Computed values

formula & space group & system & theory & remark & result & experimental value \\
\hline
HfSn3S8 & Cm & neutral S vacancy (site 8 of 8), 24-atom cell, from the pure elements & r2SCAN+D3(BJ) & - & defect formation enthalpy ΔH_f 2.10 eV & - \\
BiSbS3 & Cm & - & PBEsol+D3(BJ) & - & theoretical minimum direct energy gap 0.599 eV & - \\
(110) AgPAsI surface & Pmm2 & 11.0 Å film & PBE+D3(BJ) & doubtful: the cells may differ in a second way, such as a distortion that only some of them made, so their differences needn't come from the stated change & average DOS within approximately ±0.2 eV of the Fermi level 0.185 states/eV per atom & - \\
GeSi2N4 & Cc & neutral Ge-on-Si antisite (site 1 of 2), 28-atom cell & PBE & - & mean outward displacement of first-shell atoms from the defect site 0.095 angstrom; maximum host-atom displacement Δr_max 0.101 angstrom & - \\
CrMoCN & P3m1 & - & PBE & doubtful & enthalpy of formation -0.24 eV atom⁻¹ & - \\
hexagonal WO3 & P6/mmm & - & PBE & - & C44 59.96 GPa; VRH Poisson's ratio 0.236; v_L (polycrystal) 7.226 km/s; aggregate shear-wave velocity V_S 4.247 km/s; elastic Debye temperature θ_D 564.6 K & WO3 (phase not stated): Debye temperature = 380 K (1 to 55 K, calorimetric, heat capacity) \\
(010) TaW surface & Imma & 6.8 Å film & PBE & - & mean nearest-neighbour distance 2.751 angstrom; film thickness t from the outermost nuclear positions 4.515 angstrom; minimum atomic pair distance r_min 2.722 angstrom & - \\
TiMoS4 & P-6m2 & neutral S vacancy (next to 3 Mo), 24-atom cell, from the pure elements & PBE+D3(BJ) & - & defect formation enthalpy ΔH_f 3.51 eV & - \\
In2Ga3AlN6 & P3m1 & neutral Vac_N center (site 1 of 6), 36-atom cell, from the pure elements & MACE-MPA-0 (machine-learned potential) & - & defect formation enthalpy ΔH_f 0.84 eV & - \\
(100) TaMoN2 surface & Imm2 & 7.2 Å film & MACE-MPA-0 (machine-learned potential) & - & E_surf 2.22 J/m² & - \\
Th3ScAs4 & Pm-3m & - & r²SCAN & - & enthalpy of formation -1.55 eV atom⁻¹ & - \\
Ti4Co7Ge6 & Im-3m & - & PBEsol & - & lattice constant a 7.570 angstrom & - \\
Mo3ReS5Se3 & Pm & As_Se center (site 2 of 3), 1 in 6 & PBE+D3(BJ) & doubtful & average DOS within approximately ±0.4 eV of the Fermi level 0.188 states/eV per atom & - \\
InSbSeTe2 & Cm & neutral Vac_Te center (site 2 of 4), 30-atom cell, from the pure elements & PBE+D3(BJ) & - & defect formation enthalpy ΔH_f 1.55 eV & - \\
half-Heusler AuMnSn & - & neutral Vac_Sn center, 24-atom cell & PBEsol & doubtful & spin polarization P close to the Fermi level 8.67 %; cell spin magnetic moment 32.85 μB & - \\
NiGa2S4 (nickel gallium sulfide) & C2/m & neutral Vac_S center (4-fold site), 28-atom cell & r2SCAN+rVV10 & doubtful & cell spin magnetic moment 0.001 μB; maximum local spin moment 1.338 μB & - \\
wurtzite germanium carbide & P63mc & - & HSE06@PBE & - & theoretical minimum direct energy gap 3.877 eV & - \\
CeO2 (ceria) & I41/amd & - & revTPSS & doubtful: it includes the strain energy of another functional's geometry & enthalpy of formation -3.27 eV atom⁻¹ & CeO2 (Fm-3m): formation enthalpy = -1083 kJ/mol, or -3.742 eV/atom (298.15 K) \\
MgHgSe2 & P3m1 & - & LDA & - & lattice constant a 4.243 angstrom; lattice constant c 6.837 angstrom; volumetric mass density 5.965 g/cc; mean nearest-neighbour distance 2.572 angstrom; minimum atomic pair distance r_min 2.553 angstrom & - \\
(101) CoPtSi4 surface & P4/mmm & 6.4 Å film & LDA & - & theoretical energy band gap 0.00 eV & - \\
(100) NaZnAs surface & P4/nmm & 10.3 Å film & vdW-DF-cx & doubtful: it includes the strain energy of another functional's geometry & E_surf 0.75 J/m² & - \\
(10-10) wurtzite cadmium telluride surface & - & 4.0 Å film & PBE & - & E_surf 0.16 J/m² & - \\
AlB3P4 & P-43m & - & LDA & - & highest Gamma-point phonon wavenumber of the calculated cell 707.6 1/cm; enthalpy of mixing ΔH_mix from the F-43m end members BP and AlP 258.8 meV per atom & - \\
Sr2CaF6 & P-3m1 & (11-20) surface, 7.9 Å film & PBE+D3 & - & E_surf 0.79 J/m² & - \\